compound, symmetry, method, result, experimental value
Ca2RhGa, R3m, r2SCAN+rVV10, average Bader volume per Ca atom 25.4 Å^3; average Bader volume per Rh atom 37.6 Å^3; average Bader volume per Ga atom 23.9 Å^3, -
CaLaAgAl, "F-43m, cubic", DFT-r2SCAN, ε_2^inter(0.5 eV) 36; ε_2^inter(0.75 eV) 29; ε_2^inter(1 eV) 23; ε_2^inter(1.25 eV) 17; ε_2^inter(1.5 eV) 16; ε_2^inter(2 eV) 20, -
NaMnFeS₃, "P2₁/m, monoclinic", DFT-r2SCAN, closest Fe–S contact distance 2.26 angstrom; closest Mn–S contact distance 2.41 angstrom; closest Na–S contact distance 2.81 angstrom, -
GdHBrF, "R-3m, rhombohedral", DFT-HSE06, theoretical smallest direct gap 5.43 eV, -
Li₄RuPdGa₂, "P-4m2, tetragonal", DFT-r2SCAN, "optical dielectric constant (real part, 633 nm) -11; imaginary permittivity ε″ at 633 nm 15", -
NdIrSi, "P2₁3, cubic", DFT-r2SCAN, DOS at the Fermi level (SOC included) 0.26 per eV per atom, -
NaAs₄O₆At, "P6/mmm, hexagonal", r2SCAN + spin-orbit coupling, VB spin splitting 0.00 meV; k-linear spin-splitting coefficient of the valence band 0.00 eV Å; magnitude of the conduction-band spin splitting 0.00 meV; coefficient α of the linear-in-k spin splitting in the conduction band 0.00 eV Å, -
MoOCl₂, "Cm, monoclinic", r2SCAN+U+rVV10, formation energy -1.38 eV/atom, MoOCl2 (C2/m): formation enthalpy = -126 kcal/mol (298 K)
Bi₃MnSe₆, "R3, rhombohedral", r2SCAN+rVV10, shear modulus 11.1 GPa; tensile modulus 31.1 GPa; Poisson coefficient 0.40; ρ 6.87 g/cm3; bulk modulus 53.9 GPa; universal anisotropic index 0.76, -
La4AmN5, I4, DFT-r2SCAN, mean Bader effective charge Q_B of La 1.79 e; mean Bader effective charge Q_B of Am 1.71 e; mean Bader effective charge Q_B of N -1.78 e, -
Ba₂InP₂, "Cmc2₁, orthorhombic", r2SCAN+rVV10, formation energy -1.00 eV/atom, -
ScPtIn₅, "P4/mmm, tetragonal", DFT-r2SCAN, mean Bader effective charge Q_B of Sc 1.39 e; mean Bader effective charge Q_B of Pt -1.32 e; mean Bader effective charge Q_B of In -0.02 e, -
LaGaO3, P4/mbm, DFT-r2SCAN, CBM effective mass 0.63 m₀, -
MgInIO6, P-31c, DFT-r2SCAN, m_n* parallel to the (001) plane 0.37 m₀; m_e*[001] 0.40 m₀, -
PdPt₆Ag, "Amm2, orthorhombic", DFT-r2SCAN, "optical dielectric constant (real part, 633 nm) -16; imaginary permittivity ε″ at 633 nm 18", -
Hf₅Fe₄Ir, "P4/mmm, tetragonal", DFT-r2SCAN, shear modulus 78.6 GPa; tensile modulus 204 GPa; Poisson coefficient 0.30; ρ 13.7 g/cm3; bulk modulus 168 GPa; universal anisotropic index 0.16, -
C16H4N2S2F6, P-1, r2SCAN+rVV10 shifted to the HSE06 gap, n(0) 2.01; electronic part of the relative permittivity (ε_el) 4.03; refractive index at a wavelength of 589 nm 2.22; birefringence in the long-wavelength limit 0.904; birefringence (λ = 589 nm) 1.318; photon energy at which the direct absorption coefficient reaches 1 μm⁻¹ 3.00 eV, -
Y₄Ni₂InGe₄, "C2/m, monoclinic", DFT-r2SCAN, absorptive part ε_2 of the interband dielectric function averaged from 800 to 2500 nm 25, -
PbCdI2Br2, C2/m, r2SCAN+rVV10, theoretical smallest direct gap 3.22 eV; bandgap calculated with spin–orbit coupling (SOC) 2.54 eV, -
MgPdAuGa, "Pmmm, orthorhombic", DFT-r2SCAN, mean Bader effective charge Q_B of Mg 1.63 e; mean Bader effective charge Q_B of Pd -0.84 e; mean Bader effective charge Q_B of Au -1.17 e; mean Bader effective charge Q_B of Ga 0.38 e, -
K2PbTh2Te6, C2/m, r2SCAN+rVV10, average Bader volume per K atom 22.9 Å^3; average Bader volume per Pb atom 28.0 Å^3; average Bader volume per Th atom 24.1 Å^3; average Bader volume per Te atom 51.9 Å^3, -
NaSr₂LaSe₄, "P2/m, monoclinic", r2SCAN+rVV10, mean Bader effective charge Q_B of Na 0.86 e; mean Bader effective charge Q_B of Sr 1.50 e; mean Bader effective charge Q_B of La 1.86 e; mean Bader effective charge Q_B of Se -1.43 e, -
Fe₂CoPdPt₄, "P4mm, tetragonal", DFT-r2SCAN, magnitude of the Fe spin magnetic moment with spin-orbit coupling 3.28 μB; magnitude of the Co spin magnetic moment with spin-orbit coupling 2.21 μB; magnitude of the Pd spin magnetic moment with spin-orbit coupling 0.17 μB; magnitude of the Pt spin magnetic moment with spin-orbit coupling 0.36 μB; total spin magnetic moment with spin-orbit coupling 9.96 μB per formula unit, -
C₁₄H₁₁O₄Rb, "C2/c, monoclinic", r2SCAN+rVV10, principal EFG component V_zz at the Rb site -3.54 ×10²¹ V/m²; EFG asymmetry (Rb) 0.78; magnitude of C_Q(Rb) 11.4 MHz; highest-frequency Rb NQR line 6.26 MHz, -
CaAu₂SiTe₄, "I222, orthorhombic", r2SCAN+rVV10 shifted to the HSE06 gap, refractive index along the a axis at 589 nm 3.86; refractive index n_b at 589 nm 3.14; real part of the refractive index for E ∥ c at 589 nm 3.64, -
C₄H₁₂AlN, "P2₁/c, monoclinic", DFT-HSE06, theoretical smallest direct gap 6.68 eV; bandgap calculated with spin–orbit coupling (SOC) 6.50 eV, -
BaTiSeS2, C2221, DFT-r2SCAN, average volume per atom 24.4 Å³/atom, -
PrMgPt, P-62m, DFT-r2SCAN, reflectance at a wavelength of 450 nm 47 %; reflectance at a wavelength of 550 nm 63 %; reflectance at a wavelength of 633 nm 59 %; reflectance at a wavelength of 650 nm 58 %, -
BaSrZn, "P4/nmm, tetragonal", r2SCAN+rVV10, magnitude of C_Q(Sr) 7.30 MHz; highest-frequency Sr NQR line 1.22 MHz; principal EFG component V_zz at the Zn site 0.61 ×10²¹ V/m²; EFG asymmetry (Zn) 0.00; magnitude of C_Q(Zn) 1.80 MHz; highest-frequency Zn NQR line 0.540 MHz, -
RbAcSiTe₄, "P2₁/m, monoclinic", r2SCAN+rVV10, average Bader volume per Rb atom 30.2 Å^3; average Bader volume per Ac atom 27.5 Å^3; average Bader volume per Si atom 15.0 Å^3; average Bader volume per Te atom 47.8 Å^3, -
Eu₃AlVS₇, "P6₃, hexagonal", DFT-r2SCAN, plasma frequency 0.44 eV; root-mean-square Fermi velocity 0.38 ×10⁵ m/s; ρ_0 × λ 111 ×10⁻¹⁶ Ω m²; smallest intraband plasma frequency 0.40 eV; largest principal plasma frequency 0.52 eV; resistivity–mean free path product along the best axis 87.7 ×10⁻¹⁶ Ω m², -
Mg₁₄NbBi, "P-6m2, hexagonal", DFT-r2SCAN, electronic density of states at the Fermi level N(E_F) 0.50 per eV per atom, -